First-principles data

gaseous V(NtBu)Br3 (name: tribromo(tert-butylimido)vanadium) was studied in ωB97X-D3(BJ), where its Hirshfeld charge on the V atom equals 0.29 e, its Hirshfeld charge on the tert-butylimido ligand equals 0.05 e and its Hirshfeld charge on each Br atom equals -0.12 e.